Simulation summary

At the r²SCAN level, the 24 In atoms in amorphous InGaZnO4 (defect-free, quenched sample 3) (remark: such values missed their lab check, which had only other elements; a learned potential made the glass) shows a mean absolute C_Q(¹¹⁵In) (all sites) of 202 MHz, a site-averaged magnitude of the ¹¹⁵In NMR quadrupolar coupling C_Q (12 sites with 5 O in the first coordination shell) of 197 MHz and a site-averaged magnitude of the ¹¹⁵In NMR quadrupolar coupling C_Q (12 sites with 6 O in the first coordination shell) of 207 MHz.